Calculated properties

compound	space group	theory	B0 [GPa]
K3Tc2O4F3	I4/mmm	DFT-r2SCAN	97
OsReTa2	Fm-3m	DFT-r2SCAN	305